SrHfTe6 (Amm2), 2D form, 2-layer slab / PBE+D3(BJ) (remark: doubtful) / energy of cleavage 0.56 J m-2